Simulation summary

Within rev-vdW-DF2, GeH4 adsorbed on the clean NiSi(010) surface, indexed in the Pnma setting with b shortest (adsorbed without dissociation, 0.89/nm²) (remark: partly dissociated, with a bond stretched by over 18%; the thin slab distorts; the surface is metastable, as it has a lower form; at best metastable, as a reacted form is lower in r2SCAN+rVV10) is found to have a shortest interfacial Ge-Ni bond, adsorbate Ge to substrate Ni of 2.38 Å.